DFT results

| compound | space group | theory | density of states within about 0.2 eV of the Fermi energy [states/eV per atom] |
|---|---|---|---|
| Li₂AuP | #194 | PBEsol | 0.079 |